Simulation summary

amorphous In-Ga-Zn-O (In:Ga:Zn = 1:3:6), Zn atom (bonded to 4 O; 3.90 Å from the defect) at an O vacancy (charge +2; the missing O was bonded to 4 Zn; nearest metals Zn at 2.1 Å, Zn at 2.6 Å, Zn at 2.8 Å, Zn at 2.9 Å and Ga at 3.5 Å)
functional: DFT (r2SCAN)
remark: such values missed their lab check; a learned potential made the glass
quadrupole coupling C_Q of ⁶⁷Zn: 27.1 MHz
field-gradient asymmetry η: 0.35

amorphous In-Ga-Zn-O (In:Ga:Zn = 1:1:2), Zn atom (bonded to 5 O at 1.97 to 2.26 Å), quenched, defect-free, sample ID 8
functional: DFT (r2SCAN)
remark: such values missed their lab check; a learned potential made the glass
quadrupole coupling C_Q of ⁶⁷Zn: 28.3 MHz
field-gradient asymmetry η: 0.52

amorphous Ga-Zn-O with Ga:Zn = 1:5, Zn atom (bonded to 4 O; 3.17 Å from the defect) at an O vacancy holding one H (charge -1; as H on metal; the missing O was bonded to 2 Ga and 1 Zn; nearest metals Ga at 1.4 Å, Ga at 1.6 Å, Zn at 1.7 Å, Zn at 3.2 Å and Zn at 3.3 Å)
functional: LAK on r2SCAN geometries
remark: such values missed their lab check; a learned potential made the glass; it may ionize in a larger cell; metals trap two of the electrons, and in HSE06 such forms are almost never as stable as charge +1
quadrupole coupling C_Q of ⁶⁷Zn: 16.2 MHz

amorphous Ga-Zn-O with Ga:Zn = 1:2, Zn atom (bonded to 5 O; 2.62 Å from the defect) at an O vacancy (charge +2; the missing O was bonded to 4 Zn; nearest metals Zn at 2.2 Å, Zn at 2.6 Å, Zn at 2.8 Å, Ga at 3.1 Å and Zn at 3.3 Å)
functional: DFT (r2SCAN)
remark: such values missed their lab check; a learned potential made the glass; includes a lasting rearrangement of the glass
quadrupole coupling C_Q of ⁶⁷Zn: 21.8 MHz
field-gradient asymmetry η: 0.39

amorphous In-Ga-Zn-O (In:Ga:Zn = 1:1:4), Zn atom (bonded to 5 O; to 4 O without the defect; 3.95 Å from the defect) at interstitial H (charge -1; as H on metal; nearest metals Zn at 1.6 Å, Zn at 1.8 Å, Zn at 2.7 Å, Zn at 3.0 Å and Ga at 3.1 Å)
functional: LAK on r2SCAN geometries
remark: such values missed their lab check; a learned potential made the glass; usually not the lowest form at this charge
quadrupole coupling C_Q of ⁶⁷Zn: 16.6 MHz

amorphous Ga-Zn oxide (Ga:Zn = 2:1), Zn atom (bonded to 4 O; 3.78 Å from the defect) at interstitial H (charge -1; as H on metal; nearest metals Ga at 1.6 Å, Ga at 3.3 Å, Ga at 3.4 Å, Ga at 3.5 Å and Ga at 3.5 Å)
functional: HSE06 on r2SCAN geometries
remark: such values missed their lab check; a learned potential made the glass; usually not the lowest form at this charge
quadrupole coupling C_Q of ⁶⁷Zn: 31.4 MHz

amorphous In-Ga-Zn-O (In:Ga:Zn = 3:1:1), Zn atom (bonded to 3 O; to 4 O without the defect; 1.61 Å from the defect) at an O vacancy (charge 0; the missing O was bonded to 2 In and 2 Zn; nearest metals Zn at 1.6 Å, Zn at 1.8 Å, In at 1.8 Å, In at 2.5 Å and Zn at 3.7 Å)
functional: HSE06 on r2SCAN geometries
remark: such values missed their lab check; a learned potential made the glass
quadrupole coupling C_Q of ⁶⁷Zn: -7.1 MHz

amorphous In-Ga-Zn-O (In:Ga:Zn = 2:1:3), Zn atom (bonded to 4 O; 2.44 Å from the defect) at an O vacancy holding two H (charge +2; as one H on metal and a hydroxyl; the missing O was bonded to 4 In; nearest metals In at 2.2 Å, In at 2.2 Å, In at 2.5 Å, Zn at 3.0 Å and In at 3.1 Å)
functional: LAK on r2SCAN geometries
remark: such values missed their lab check; a learned potential made the glass; includes a lasting rearrangement of the glass
quadrupole coupling C_Q of ⁶⁷Zn: -21.7 MHz

amorphous In-Zn-O with In:Zn = 1:5, Zn atom (bonded to 4 O; to 5 O without the defect; 2.26 Å from the defect) at an O vacancy (charge +2; the missing O was bonded to 4 Zn; nearest metals Zn at 1.9 Å, Zn at 1.9 Å, Zn at 2.1 Å, Zn at 2.3 Å and Zn at 3.4 Å)
functional: LAK on r2SCAN geometries
remark: such values missed their lab check; a learned potential made the glass; includes a lasting rearrangement of the glass
quadrupole coupling C_Q of ⁶⁷Zn: 37.5 MHz

amorphous Ga-Zn oxide (Ga:Zn = 1:1), Zn atom (with a share of the trapped electrons; neighbours O at 1.91 and 1.97 Å; nearest metal Ga at 2.41 Å; 2.61 Å from the defect) at interstitial H (charge -1; as a hydroxyl; nearest metals Zn at 2.4 Å, Ga at 2.5 Å, Ga at 2.6 Å, Zn at 2.6 Å and Ga at 2.9 Å)
functional: LAK on r2SCAN geometries
remark: such values missed their lab check; a learned potential made the glass; metals trap two of the electrons
quadrupole coupling C_Q of ⁶⁷Zn: 45.1 MHz
field-gradient asymmetry η: 0.40

amorphous In-Zn-O with In:Zn = 1:2, Zn atom (bonded to 4 O; 3.68 Å from the defect) at an O vacancy holding two H (charge 0; as two H on metals; the missing O was bonded to 1 In and 3 Zn; nearest metals Zn at 1.8 Å, In at 1.8 Å, Zn at 2.2 Å, Zn at 2.7 Å and In at 3.2 Å)
functional: HSE06 on r2SCAN geometries
remark: such values missed their lab check; a learned potential made the glass
quadrupole coupling C_Q of ⁶⁷Zn: -20.3 MHz

amorphous In-Zn-O with In:Zn = 2:1, Zn atom (bonded to 4 O at 1.92 to 2.09 Å), quenched, defect-free, sample ID 4
functional: DFT (r2SCAN)
remark: such values missed their lab check; a learned potential made the glass
quadrupole coupling C_Q of ⁶⁷Zn: 32.1 MHz
field-gradient asymmetry η: 0.28

amorphous In-Ga-Zn-O (In:Ga:Zn = 1:2:1), Zn atom (bonded to 4 O at 1.87 to 2.02 Å), quenched, defect-free, sample ID 8
functional: HSE06 on r2SCAN geometries
remark: such values missed their lab check; a learned potential made the glass
quadrupole coupling C_Q of ⁶⁷Zn: -23.4 MHz